HSE06 (VASP, on a learned potential's structure, mesh: 2) predicts that Si migration along O-Si⁴⁺-O at the Si(110)/SiO₂ interface under +3.2% strain (model A, around site 8, Si-O-Si angles 129° and 153°) has an activation barrier Ea for the diffusion jump of 0.59 eV.
DFT-HSE06 predicts that B migration in the +1 charge state along Si³⁺–O–Si⁴⁺ at the Si(001)/SiO₂ interface (model B, across site 25, Si–O–Si angle 153°) has an activation barrier Ea for the diffusion jump of 2.56 eV.